4H-SiC (P63mc), Ti on Si's site next to a vacancy of C, 4H polytype, charge -1, spin 1/2, on the hexagonal site of C and the quasi-cubic site of Si, about Cs symmetry, nucleus: C with 4 Si at 1.88 to 1.93 Å, 3.42 Å from the atom with the most spin, mean of 2 alike by DD-PBE0 on HSE06 geometries -> isotropic ¹³C hyperfine coupling a 45.9 MHz, axial ¹³C hyperfine coupling b (A∥ = a + 2b) 5.79 MHz, net spin on the atom (in its Voronoi cell) 0.066 electrons
cubic diamond (C), Mg(C) center, charge +1, spin 3/2, about Td symmetry, nucleus: C with 4 C at 1.54 to 1.55 Å, 2.54 Å from the atom with the most spin, mean of 12 alike by HSE06 hybrid DFT -> isotropic ¹³C hyperfine coupling a 2.33 MHz, axial ¹³C hyperfine coupling b (A∥ = a + 2b) -0.39 MHz, net spin on the atom (in its Voronoi cell) 0.011 electrons, net s spin on the atom (in its PAW sphere) 0.001 electrons, net p spin on the atom (in its PAW sphere) 0.008 electrons